- Sn5MgS4Te2 (No. 156): PBEsol cell volume per atom 32.6 Å^3/atom
- ZnHg3Se4 (No. 160): MACE-MPA-0 (machine-learned potential) (remark: without LO-TO splitting) maximum zone-center phonon frequency (no LO-TO splitting) 196 1/cm
- Mn2AlSi2 (No. 164): rMS-RPBEl (remark: not the ground state) net magnetic moment μ 0.87 μ_B/atom
- VSn2I6 (No. 12): r2SCAN largest single-site spin moment (m_max) 2.659 μB
- Ca2Pt2Ga (No. 71): r2SCAN wavenumber of the lowest-lying optical phonon at the Brillouin zone centre (negative if imaginary) 89.47 1/cm, total EPC strength λ 0.356, electron mean free path λ (300 K) 9.181 nm
- strontium zinc oxide (No. 166), (10-10)-plane biaxial strain: -1%: PBEsol wavenumber of the lowest-lying optical phonon at the Brillouin zone centre (negative if imaginary) 118.0 1/cm, mean electronic dielectric constant ε∞ 3.455, n∞ (orientational average) 1.859
- Ca4N2HI (No. 166): PET-OMat-S (machine-learned potential) heat of formation -1.02 eV/atom
- TiNbAlC (P63mc): SCAN+rVV10 theoretical band gap Eg 0.00 eV